- MgCd3SeTe3 (R3m): DFT (PBEsol) elastic Debye temperature 171.4 K
- BaCaF₄ (Cmc2₁, orthorhombic): DFT (PBEsol) elastic Debye temperature 279.3 K
- Ti₅Cr (P-1, triclinic): DFT (PBEsol) elastic Debye temperature 381.6 K
- Mg2VAs3 (Cmc21): DFT (PBEsol) elastic Debye temperature 160.3 K
- MgZn₃Se₃Te (P3m1, trigonal): DFT (PBEsol) elastic Debye temperature 242.7 K
- Ta2AsP (Pmc21): DFT (PBEsol) elastic Debye temperature 381.9 K
- In₄AlAs₂P₃ (Imm2, orthorhombic): PET-OMAD-S (machine-learned potential) elastic Debye temperature 283.8 K
- CdMnTe2 (Pmm2): DFT (PBEsol) (remark: not the ground state) elastic Debye temperature 157.6 K
- AgLiHgSiS4 (I-4): DFT (PBEsol) elastic Debye temperature 242.0 K
- Ge₄C (C2/m, monoclinic): PET-OMat-S (machine-learned potential) elastic Debye temperature 395.8 K
- RbMgTeI (P3m1, trigonal): DFT (PBEsol) elastic Debye temperature 143.1 K
- Hf2TiSiC4 (P3m1): DFT (PBEsol) elastic Debye temperature 352.0 K
- AlB2P2Sb (P3m1): DFT (PBEsol) elastic Debye temperature 563.7 K
- In6As2SeS3 (C2): PET-MAD-S 1.6 (machine-learned potential) elastic Debye temperature 256.9 K
- MgZnSe₂ (R3m, rhombohedral): optPBE-vdW elastic Debye temperature 252.9 K
- La2N (P4/mmm): DFT (PBEsol) elastic Debye temperature 293.4 K
- ZrAl₂Si (I4/mmm, tetragonal): DFT (r2SCAN) elastic Debye temperature 564.9 K
- Na₂AlGaS₄ (I-4, tetragonal): DFT (PBEsol) elastic Debye temperature 253.4 K
- TaTiWMo (P4mm): DFT (PBEsol) elastic Debye temperature 253.2 K
- TiTaCo₂Si₂ (Amm2, orthorhombic): DFT (PBEsol) elastic Debye temperature 299.0 K
- TiIr₂Ga (P4/mmm, tetragonal): DFT (PBEsol) elastic Debye temperature 355.4 K
- NaLiTlSb (R3m, rhombohedral): AM05 (remark: doubtful: it relaxed to a cell whose proportions differ from the given one's by over 8%) elastic Debye temperature 120.8 K
- VZrCN (R3m, rhombohedral): hybrid DFT (HSE06) elastic Debye temperature 796.0 K
- NaYSSe (R3m, rhombohedral): DFT (PBEsol) elastic Debye temperature 312.3 K